Computed values

With r2SCAN+rVV10//rev-vdW-DF2, we obtain for the surface step Mo(CH3)F4* + H* → MoF4* + CH4* on the (110) face of molybdenum (remark: this method puts whole depositions too far uphill) a reaction energy at infinite separation of the adsorbed species of 0.00 eV.